First-principles data

Crystal & Symmetry & System & Method & Surface formation energy [J m⁻²] \\
\hline
Ni$_2$In$_3$(0001) & #164 & 5.3 Å film & PBEsol & 1.18 \\